Within optB86b-vdW, delta-tungsten mononitride (space group P-6m2, hexagonal) is found to have a DOS near EF (about ±0.2 eV) of 0.510 states/eV per atom and an average band velocity magnitude at EF of 7.138 10⁵ m/s. TaV5C3 (space group R3, rhombohedral) was studied in HSE, where its DOS near EF (about ±0.2 eV) equals 0.324 states/eV per atom. Sc2TiO (space group P63/mmc, hexagonal) was studied in r²SCAN, where its DOS near EF (about ±0.2 eV) equals 0.796 states/eV per atom. niobium carbide (space group P-6m2, hexagonal) was studied in HSE, where its DOS near EF (about ±0.2 eV) equals 0.651 states/eV per atom and its average band velocity magnitude at EF equals 4.337 10⁵ m/s. Rh3Al (space group Pm-3m, cubic) (in the unit cell of Rh3Ga) was studied in MS0, where its DOS near EF (about ±0.2 eV) equals 0.836 states/eV per atom and its average band velocity magnitude at EF equals 3.614 10⁵ m/s. TaZr2CN2 (space group I4mm, tetragonal) was studied in optB88-vdW, where its DOS near EF (about ±0.2 eV) equals 0.295 states/eV per atom. Within HSE12s, Au2Al3 (space group P-3m1, trigonal) is found to have a DOS near EF (about ±0.2 eV) of 0.261 states/eV per atom. Within LDA+SOC, Sr2PdGe (space group Amm2, orthorhombic) (in the unit cell of Ba2PdGe) is found to have a DOS near EF (about ±0.2 eV) of 0.610 states/eV per atom and an average band velocity magnitude at EF of 3.625 10⁵ m/s. PtNi2Al3 (space group P4/mmm, tetragonal) was studied in GGA-PBEsol, where its DOS near EF (about ±0.2 eV) equals 0.387 states/eV per atom. ZrHf2Ru (space group P4mm, tetragonal) (in the unit cell of ZrTa2Ru) was studied in rev-vdW-DF2, where its DOS near EF (about ±0.2 eV) equals 1.007 states/eV per atom and its average band velocity magnitude at EF equals 3.935 10⁵ m/s. Within GGA-PBEsol, La3Zn2Ga (space group P4/mmm, tetragonal) (+1.5% biaxial strain in (100), no Poisson relaxation) is found to have a DOS near EF (about ±0.2 eV) of 1.070 states/eV per atom, a total energy per atom referenced to zero strain of 4.049 meV atom⁻¹ and a mean biaxial stress (tension positive) of 1.647 GPa. hexagonal tricobalt nitride (-2.25% isotropic strain within the (11-20) plane) was studied in PBEsol+SOC, where its DOS near EF (about ±0.2 eV) equals 1.210 states/eV per atom, its maximum local spin moment equals 0.797 μ_B and its magnitude of the largest atomic orbital magnetic moment equals 0.026 μ_B. La2PTe (space group P4/mmm) (on the lattice of La2AsTe) was studied in HSE, where its DOS near EF (about ±0.2 eV) equals 0.303 states/eV per atom and its average band velocity magnitude at EF equals 8.275 10⁵ m/s. AuAgIn3Sn (space group Pmm2, orthorhombic) (3 GPa) was studied in HSE, where its DOS near EF (about ±0.2 eV) equals 0.276 states/eV per atom. Within WC, Au2AgCu (space group P4/mmm, tetragonal) is found to have a DOS near EF (about ±0.2 eV) of 0.287 states/eV per atom and an average band velocity magnitude at EF of 10.67 10⁵ m/s. TiV2Mo (space group Fm-3m, cubic) was studied in r²SCAN, where its DOS near EF (about ±0.2 eV) equals 1.716 states/eV per atom, its average band velocity magnitude at EF equals 3.630 10⁵ m/s, its polarization-averaged intraband plasma energy equals 7.220 eV and its directionally averaged resistivity–mean free path product equals 4.000 10⁻¹⁶ Ω m². Mg4Al (space group Immm) was studied in GGA-PBEsol, where its DOS near EF (about ±0.2 eV) equals 0.402 states/eV per atom, its isotropic shear modulus μ (Hill approximation) equals 24.72 GPa, its Hill-averaged Young's modulus equals 62.45 GPa, its VRH Poisson's ratio equals 0.263, its aggregate compressional wave velocity VP equals 6.273 km/s and its polycrystalline transverse sound velocity equals 3.555 km/s. Within GGA-PBEsol, Au2AgGa (space group P4/mmm, tetragonal) is found to have a DOS near EF (about ±0.2 eV) of 0.370 states/eV per atom, an average band velocity magnitude at EF of 9.384 10⁵ m/s, a polarization-averaged intraband plasma energy of 8.280 eV, an in-plane Drude plasma frequency of 8.610 eV, a ħω_p,c of 7.577 eV and a directionally averaged resistivity–mean free path product of 8.300 10⁻¹⁶ Ω m². PdAuIn2 (space group P4/mmm, tetragonal) (15 GPa) was studied in HSE, where its DOS near EF (about ±0.2 eV) equals 0.208 states/eV per atom and its average band velocity magnitude at EF equals 12.27 10⁵ m/s. Within HSE, Sr2CaAl3 (space group P4/mmm, tetragonal) is found to have a DOS near EF (about ±0.2 eV) of 0.473 states/eV per atom. ReSeTe (space group Pm) was studied in HSE06+D3(BJ), where its DOS near EF (about ±0.2 eV) equals 0.187 states/eV per atom, its isotropic shear modulus μ (Hill approximation) equals 34.09 GPa, its Hill-averaged Young's modulus equals 86.23 GPa and its VRH Poisson's ratio equals 0.265. Within vdW-DF3-opt2, Cu2TiP2 (space group P-3m1, trigonal) is found to have a DOS near EF (about ±0.2 eV) of 0.213 states/eV per atom. PdCuS2 (space group Pmna, orthorhombic) was studied in r²SCAN+SOC, where its DOS near EF (about ±0.2 eV) equals 0.282 states/eV per atom. HfCu3S4 (space group P-43m, cubic) (in the unit cell of HfAg3S4) was studied in r²SCAN, where its DOS near EF (about ±0.2 eV) equals 1.056 states/eV per atom.